First-principles data

DFT-r2SCAN run on AsGa, O_As–Si_As, charge 0, Cs symmetry, local vibrational mode: the 3rd highest of 6 finished: fractional contribution of the defect's oxygen atom to the kinetic energy of the mode = 0.91, squared amplitude of the normalized mass-weighted eigenvector on a Ga atom 2.02 Å from the defect O = 0.03, tilt of the defect O atom's oscillation direction away from ⟨111⟩ = 19 degrees
DFT-r2SCAN run on GaN, B_Ga–Mn_Ga, charge +2, Cs symmetry, local vibrational mode: the 5th highest of 8 found about its light atoms, mostly of atoms other than the defect's B, in a phonon gap finished: fractional contribution to the mode's kinetic energy from the larger contributor of 2 nitrogen atoms 1.53 Å from the defect's boron = 0.45, fraction of the mode's kinetic energy on an N atom 1.53 Å from the defect's B (smaller fraction of 2 such atoms) = 0.22, mode KE fraction on one nearby N = 0.05
DFT-r2SCAN run on hexagonal La2O3, C_La defect, charge +1, at a 4-fold site of O, 4-fold site of O and a 4-fold site of O, C1 symmetry, local vibrational mode: the 4th highest of 6 (remark: the structure may be metastable in r2SCAN) finished: fractional contribution of the defect's carbon atom to the kinetic energy of the mode = 0.79, fractional contribution to the mode's kinetic energy from the larger contributor of 2 oxygen atoms 1.30 Å from the defect's carbon = 0.07, fraction of the mode's kinetic energy on an O atom 1.30 Å from the defect's C (smaller fraction of 2 such atoms) = 0.07, mode kinetic energy fraction on O at 1.31 Å from the defect's C = 0.07, tilt of the defect C atom's oscillation direction away from the c-axis = 1 degrees
DFT-r2SCAN run on wurtzite ZnO in P63mc, Mg on Zn's site next to Si on Zn's site, charge +2, Cs symmetry, local vibrational mode: the 7th highest of 9 found about its light atoms, in a phonon gap (remark: further local modes may be missing) finished: fractional contribution of the defect's magnesium atom to the kinetic energy of the mode = 0.27, mode kinetic energy fraction on O at 1.67 Å from the defect's Si = 0.12, fractional contribution to the mode's kinetic energy from the larger contributor of 2 oxygen atoms 1.66 Å from the defect's silicon = 0.08, fraction of the mode's kinetic energy on an O atom 1.66 Å from the defect's Si (smaller fraction of 2 such atoms) = 0.07, fractional contribution to the mode's kinetic energy from the larger contributor of 2 oxygen atoms 1.94 Å from the defect's magnesium = 0.07, fraction of the mode's kinetic energy on an O atom 1.94 Å from the defect's Mg (smaller fraction of 2 such atoms) = 0.07
DFT-r2SCAN run on α-quartz GeO2 in P3121, interstitial H, charge +1, C1 symmetry, local vibrational mode: the highest of 3, mainly a stretch of O-H finished: fractional contribution of the defect's hydrogen atom to the kinetic energy of the mode = 0.94, mode kinetic energy fraction on O at 0.99 Å from the defect's H = 0.06, tilt of the defect H atom's oscillation direction away from the c-axis = 81 degrees
DFT-r2SCAN run on zinc-blende GeSi, B_Ge–P_Ge, an ordered alloy, charge 0, Cs symmetry, local vibrational mode: the 4th highest of 10, mostly of atoms other than the defect's B and P finished: mode KE fraction on one nearby Si = 0.07, mode KE fraction on one Si at 2.36 Å from defect P (higher of 2 values) = 0.06, largest single-atom fractional contribution to the mode kinetic energy among the 3 Si neighbors 2.10 Å away from the B of the defect = 0.05, mode KE fraction on one Si at 2.10 Å from defect B (2nd highest of 3 values) = 0.05, 3rd highest kinetic energy distribution (KED) fraction among the 3 silicon atoms 2.10 Å from the defect's boron = 0.05, fractional contribution of the defect's phosphorus atom to the kinetic energy of the mode = 0.05
DFT-r2SCAN run on cubic O3Sc2, F_O–H_i, charge 0, C1 symmetry, local vibrational mode: the 2nd highest of 3 finished: fractional contribution of the defect's hydrogen atom to the kinetic energy of the mode = 0.97, tilt of the defect H atom's oscillation direction away from ⟨110⟩ = 5 degrees
DFT-r2SCAN run on InP, P_In–P_In, charge +2, Cs symmetry, local vibrational mode: the 2nd highest of 12 found about its light atoms, shared by the defect's P and P (remark: the defect has a further local mode, which wasn't calculated; further local modes may be missing; may depend on the cell's size and k-points) finished: fractional contribution to the mode kinetic energy from one P neighbor 2.23 Å from the defect's P = 0.03, proportion of the vibrational mode's kinetic energy localised on the phosphorus neighbour with the greater share among the 2 at 2.29 Å from the defect's phosphorus = 0.03, E_kin(atom)/E_kin(mode) for P at 2.29 Å from the defect P (smaller ratio of 2 such atoms) = 0.02, angle of the motion from a ⟨111⟩ direction for the defect's P with the shorter distance to its nearest P = 10 degrees
DFT-r2SCAN run on tetragonal rutile O2Sn, Ga_Sn–N_O, charge +4, C1 symmetry, local vibrational mode: the highest of 4 found about its light atoms finished: fractional contribution of the defect's nitrogen atom to the kinetic energy of the mode = 0.51, mode kinetic energy fraction on O at 1.26 Å from the defect's N = 0.33, mode kinetic energy fraction on O at 1.27 Å from the defect's N = 0.16, tilt of the defect N atom's oscillation direction away from the c-axis = 46 degrees
DFT-r2SCAN run on 2H-S2W in P63/mmc, no. 194, Mo_W–H_i, 2H polytype, at the measured lattice, charge -1, Cs symmetry, local vibrational mode: the 4th highest of 4, mostly of atoms other than the defect's H, in a phonon gap finished: mode kinetic energy fraction on S at 1.45 Å from the defect's H = 0.74, fractional contribution of the defect's hydrogen atom to the kinetic energy of the mode = 0.03
DFT-r2SCAN run on 4H-SiC in P63mc, P on Si's site next to a vacancy of Si, 4H polytype, charge -1, Cs symmetry, local vibrational mode: the 2nd highest of 2, mostly of atoms other than the defect's P, in a phonon gap finished: squared amplitude of the normalized mass-weighted eigenvector on a C atom 1.86 Å from the defect P = 0.46, mode KE fraction on one nearby C = 0.10, squared amplitude of the normalized mass-weighted eigenvector on a C atom 1.84 Å from the defect P = 0.09, fractional contribution of the defect's phosphorus atom to the kinetic energy of the mode = 0.05
DFT-r2SCAN run on β-Ga2O3, C_O–Ga_i, charge +3, at a 3-fold site of O, C1 symmetry, local vibrational mode: the only one found about its light atoms finished: fractional contribution of the defect's carbon atom to the kinetic energy of the mode = 0.83, squared amplitude of the normalized mass-weighted eigenvector on a Ga atom 1.89 Å from the defect C = 0.05, mode kinetic energy fraction on O at 1.55 Å from the defect's C = 0.03